First-principles data

Compound  Space group  System  Theory  Remark  Result
aqueous equilibrium [Ce(HO2)(H2O)7]³⁺ ⇌ [Ce(O2)(H2O)6]²⁺ + H2O + H⁺  -  ligand, in any protonation state: peroxide  LC-ωPBE-D3(BJ)/SMD//B3LYP-D4 with no outer waters and a literature proton hydration energy  the same calculation in ωB97M-V/SMD missed its lab check; the method's mean absolute error on like measurements is 4.1 log units; a structure keeps a stray imaginary mode  pKa at 25 °C -7.7
Zr-doped antipolar orthorhombic HfO2 (Pbca, 25% cation substitution, dopants filling neighboring cation planes one after another, planes normal to the polar-phase b axis)  -  unstrained Hf24Zr8O64 supercell  GGA-PBEsol  -  shortest edge of the pseudocubic cell 4.999 Å; middle edge of the pseudocubic cell 5.052 Å; longest edge of the pseudocubic cell 5.225 Å
bare TiN(100) versus amorphous SiO2 with 4.1 OH per nm²  -  initial uptake of RuO4 after the inhibitor pivalic acid (100 Pa; a layer with a one-molecule gap in each cell wherever it stays), precursor at 10 Pa  transition-state theory on rev-vdW-DF2//r2SCAN+rVV10 (no better than guessing on published processes)  this method missed its lab check on sticking probabilities; first steps on ideal surfaces, not a film's selectivity; one patch of a glass that a learned potential made; the slab has a lower form; this approach missed its lab check on selectivity; uptake on TiN(100) is rough  log10 of the uptake rate on TiN(100) over that on SiO2 (150 °C) 13.9
am-InGaZnO4  -  Zn atom (with a share of the trapped electrons; neighbours O at 1.94, 2.00 and 2.20 Å; nearest metal In at 2.67 Å; 1.86 Å from the defect) at an O vacancy (charge 0; the missing O was bonded to 2 In, 1 Ga and 1 Zn; nearest metals In at 1.8 Å, Zn at 1.9 Å, Ga at 2.2 Å, In at 2.7 Å and Zn at 3.2 Å)  HSE06 on r2SCAN geometries  such values missed their lab check; a learned potential made the glass  quadrupole coupling C_Q of ⁶⁷Zn 19.7 MHz; field-gradient asymmetry η 0.79
hafnium zirconate (HfZrO4)  No. 7  pair made of Y substituting for Hf and an O-site vacancy (Y(Hf)–V(O)), polar orthorhombic phase, Hf and Zr in alternate (001) planes, charge +1, on the O site with 2 Hf at 2.04 to 2.13 Å and 1 Zr at 2.17 Å, atom: Zr with 6 O at 2.01 to 2.18 Å, 2.4 Å from the defect  r2SCAN meta-GGA  -  Bader charge of Zr (ground state) 2.62 e; change in the Bader charge of Zr (from the perfect crystal) -0.05 e
clean (110)-oriented RuAl surface  -  Si atom (bonded to N and 3 C; one of 2 alike) of intact adsorbed SiMe3(NHSiMe3), at a coverage of 1.00/nm²  r2SCAN ΔSCF on r2SCAN+rVV10 geometries  its lab check passed, but had no case like this; at best metastable, as a reacted form is lower; the hole is probably overscreened in this small cell  core-level Si 2p3/2 binding energy (from the Fermi level, calibrated to one measured line) 100.74 eV
monoclinic hafnium(IV) oxide  -  Ti substituting for Hf (Ti(Hf)), charge -2, spin 1, about C1 symmetry, nucleus: O with 3 Hf at 2.10 to 2.18 Å and 1 Ti at 2.25 Å, 2.25 Å from the atom with the most spin  DD-PBE0 on HSE06 geometries  -  isotropic ¹⁷O hyperfine coupling a 1.90 MHz; axial ¹⁷O hyperfine coupling b (A∥ = a + 2b) -0.92 MHz; net spin on the atom (in its Voronoi cell) 0.040 electrons
reaction 7 Al(CH3CH(CH2)CH3)3(g) + Ti(N(CH3)2)4(g) → Al3Ti(s) + 4 Al(CH3CH(CH2)CH3)2(N(CH3)2)(g) + 13/2 CH3CH(CH3)CH3(g) + 13/2 CH3C(CH2)CH3(g)  -  -  RPBE//rev-vdW-DF2  this method missed its lab check, putting depositions too far uphill  electronic reaction energy -3.63 eV; reaction free energy with each gas at 1 bar (200 °C) -10.14 eV; reaction free energy with each gas at 1 bar (300 °C) -11.44 eV; reaction free energy with each gas at 1 bar (400 °C) -12.71 eV
diamond cubic elemental silicon  -  pair made of S at a substitutional site and Sn at a substitutional site (S(Si)–Sn(Si)), total spin moment of 1 μB in the +1 charge state and 0 μB in the 0 charge state  HSE06 hybrid DFT  such barriers missed their lab check, and real ones can be far lower  Marcus capture barrier (electron capture at charge +1) 0.38 eV
dried amorphous SiO2, with strained, exposed Si and 1.4 free OH per nm²  -  O atom (bonded to O and Si of the surface) of adsorbed atomic O, coverage 0.69 per nm²  r2SCAN ΔSCF on r2SCAN+rVV10 geometries  its lab check passed, but had no case like this; one small patch, and a learned potential made the glass; the surface is metastable, as it has a lower form; a bond of the surface opens  initial-state part of the O 1s shift (relative to the substrate's own line) 1.56 eV
Re  P63/mmc  Mo on Re's site at the I2 stacking fault on (0001)  r2SCAN meta-GGA  -  Bader charge of Mo (on the site nearest the fault plane) 0.62 e; distance from Mo to its nearest atom (on the site nearest the fault plane) 2.746 Å; Bader charge of Mo (far from the fault) 0.63 e; distance from Mo to its nearest atom (far from the fault) 2.76 Å; relaxation volume (far from the fault) 1.1 Å³
product complex for the gas-phase ligand-exchange reaction Si(OCH3)4 + AlH3 → SiH(OCH3)3 + AlH2(CH3O)  -  in the singlet electronic state  ωB97M-V//ωB97X-D3(BJ)  not checked against measurements  enthalpy at 298 K relative to the separated reactants -123.9 kJ/mol
pair of neutral Ti and Cu atoms in vacuum  -  state: lowest found, ratio: interaction energy / unscreened nuclear repulsion energy  scalar-relativistic r2SCAN  not checked against measurements; r2SCAN's free Ti atom has a configuration that isn't the lowest in CCSD(T)  screening function (1.4 Å apart) 0.00145; screening function (1.5 Å apart) 0.000903; screening function (1.6 Å apart) 0.000521; screening function (1.8 Å apart) 1.57e-05; screening function (2 Å apart) -0.000278
vapor-phase oxidative addition (OA) step Ir(CH2CHCH2)(CO)2 + H2 → IrH2(CH2CHCH2)(CO)2  -  -  PBE0-D3(BJ)//ωB97X-D3(BJ)  the same calculation in ωB97M-V missed its lab check on activation energies; DFT didn't confirm the whole path  transition-state enthalpy at 298 K (relative to the separated reactants, singlet path, step 1 of 2) 15.0 kJ/mol
the aqueous cleavage of the Si-Si bond of SiH2(OH)-SiH2SiH3 (a cluster model of silicon) by HF  -  3 further explicit waters, etchant at 1 mol/L, associative path  ωB97M-V/SMD//B3LYP-D4  this method missed its lab check  electronic energy of the reactant complex relative to the separated reactants -31.3 kJ/mol; electronic energy of the first transition state relative to the separated reactants (Si-F forms and H transfer) -3.2 kJ/mol; electronic energy of the first intermediate relative to the separated reactants (adduct) -12.6 kJ/mol; electronic energy of the second transition state relative to the separated reactants (Si-Si breaks) 23.9 kJ/mol; electronic energy of the second intermediate relative to the separated reactants (with the bond broken and a new group on the center) 6.9 kJ/mol; electronic energy of the third transition state relative to the separated reactants (H transfer) 10.1 kJ/mol
In-Ga-O in the amorphous phase (In:Ga at. ratio 3:1)  -  In atom (bonded to 6 O at 2.12 to 2.31 Å), melt-quench model no. 1, without defects  r2SCAN with semicore states  such values missed their lab check, which had only other elements; a learned potential made the glass  quadrupole coupling C_Q of ¹¹⁵In -120 MHz